formula  space group  theory  remark  top zone-centre optical mode [cm-1]
PdK₂I₄  P4/mmm  r²SCAN+rVV10  without LO-TO splitting  206
ZrPdBa₂O₆  Fm-3m  r²SCAN  without LO-TO splitting  749